Task: estimate the DFT (r2SCAN) result for tetragonal Cs2CaCl2I2 (space group I4/mmm, no. 139) (+1.5% uniaxial strain along [100]).
Answer: volume per atom 41.5 A^3/atom

Task: estimate the Stillinger-Weber (force field) result for orthorhombic Cd4STe3 (space group Pmn21, no. 31).
Answer: volume per atom 31.5 A^3/atom

Task: estimate the DFT (PBEsol) result for HfSn2PtS8 (space group C2/m) (+1.5% biaxial strain in the (100) plane).
Answer: volume per atom 22.6 A^3/atom

Task: estimate the DFT-LDA result for monoclinic Sn3Ge3Se4Te2 (space group Cm, no. 8) (remark: doubtful: it includes the strain energy of another functional's geometry).
Answer: formation energy from the elements -0.27 eV atom⁻¹